Within r2SCAN+U shifted to the HSE06 gap, Ti₃V₂Sb(PO₄)₆ [R3] is found to have a refractive index perpendicular to the c axis at 589 nm of 1.90 and an index of refraction for c-polarized light (589 nm) of 2.22.